Simulation summary

We ran HISS on the (100) surface of Zn2Hg3Te5 (space group I-4m2, tetragonal) (8.9 Å thin film) and found that its IP is 5.64 eV.
When Cs4H2FBr (space group Pmmm) is calculated with rMS-RPBEl (remark: doubtful), the m_h* (harmonic average over directions) is 1.016 m_e.